Computed values

crystal & symmetry & case & functional & remark & result \\
\hline
SrMgB2O5 & P21/c & N on O's site, site 4e at 0.28 0.08 0.55 & r²SCAN with HSE06 band edges & - & (+/0) charge transition level above the VBM 0.76 eV; donor ionization energy (+/0) 5.87 eV; acceptor ionization energy (0/-) 2.52 eV; (0/-) charge transition level below the CBM 4.11 eV \\
Ba$_2$MgMoO$_6$ & Fm-3m, cubic & antisite Ba on the Mg sublattice & HSE06 & - & (2+/0) charge transition level above the VBM 1.46 eV; (2+/0) charge transition level below the CBM 2.00 eV \\
HfFeSi$_2$(011) surface & Immm, orthorhombic & top layer Si, then Fe and, on the other side, top layer Hf, then Si & r2SCAN & - & mean surface energy γ 2.13 J m⁻²; average tensile surface stress (τ$_{11}$ + τ$_{22}$)/2 1.4 N/m \\
La6SnO12 & P-1 & (20-1) surface, ending in O over 3 O & r2SCAN & - & surface formation energy 0.62 J m⁻² \\
calcium fluoride (CaF$_2$) & Fm-3m, cubic & migration of the Sb interstitial, fluorite-type, singly negative & HSE06 & The lowest form's or the saddle's largest moves, in the smaller cell and then in HSE06, add up to over 0.8 Å, so HSE06's value is less sure & migration energy (E$_m$) for three-dimensional transport 0.33 eV \\
Cu$_{10}$Te$_4$S$_{13}$ & Cm, monoclinic & S interstitial, in the growth that favours it most & r²SCAN with HSE06 band edges & - & defect formation energy at the valence band maximum (q = +2) 1.03 eV; defect formation energy at the valence band maximum (q = +1) 1.07 eV; defect formation energy at the valence band maximum (q = -2) 3.80 eV \\
Eu5Zr3S12 & P-62m & neutral Zr vacancy, Zr-rich & r2SCAN & - & E$_{form}$ 7.65 eV \\
Ag$_2$TeS$_3$ & Cc, monoclinic & Sr atom occupying an Ag lattice site, site 4a at 0.0 0.28 0.46 & r²SCAN with HSE06 band edges & - & ZPL position for hole capture by a center of charge -1 1.39 eV; relaxation energy for hole capture in charge state -1 0.32 eV; average phonon energy for hole capture in charge state -1 19 meV; lower bound on the Huang–Rhys factor S for hole capture in charge state -1 16.2; classical energy barrier for hole capture by multiphonon emission at charge -1 0.91 eV; luminescence peak if a centre of charge -1 captures a hole radiatively 1.07 eV \\